DFT results

Formula	Symmetry	Case	Method	Remark	Result
orthorhombic magnesium aluminate	Cmcm, #63	Co_Al center, substituted fraction x = 1/20	HISS	-	theoretical largest eigenvalue gap in the neighborhood of the Fermi level 4.213 eV; theoretical energy of the lowest unoccupied state relative to the highest occupied state 4.213 eV; total spin moment per cell 4 μB; largest local magnetic moment (spin contribution) 3.171 μB
SnGe4C	I-4m2	(100) surface, 5.7 Å film, hydrogen-capped	HSE06	-	theoretical E_g^dir 0.407 eV
trigonal ordered Sn₀.₅Ge₀.₂₅Si₀.₂₅	P3̄m1, #164	(101̄0) facet, hydrogen-terminated film, 14.6 Å thick	HSE06	doubtful: it includes the strain energy of another functional's geometry	E_surf with the bulk solid and H₂ molecules as reference states 0.001 J m⁻²
tetragonal CdPb₂S₂Se	I4/mmm, #139	Ga_Pb center, substituted fraction x = 1/10	PET-OMat-S (machine-learned potential)	-	ΔE_sub 0.37 eV
tetragonal Zn₂Rh₂Ba	I4/mmm, #139	Rhᵢ⁰ center, supercell of 25 atoms	PBEsol	-	maximum atomic displacement in the host lattice 0.458 Å
CaMgSb	I4/mmm	(100) surface, 8.8 Å film	HISS	-	ionization energy 3.74 eV
cubic InZnCaBa	F4̄3m, #216	(110) facet, d_slab = 11.1 Å	PBEsol	-	electron work function 2.84 eV
rhombohedral Sn₂Mg₂Ca₂Ba	R3̄m, #166	Zn_Mg center, substituted fraction x = 1/8	HSE06	-	density of states within about 0.4 eV of the Fermi energy 0.175 states/eV per atom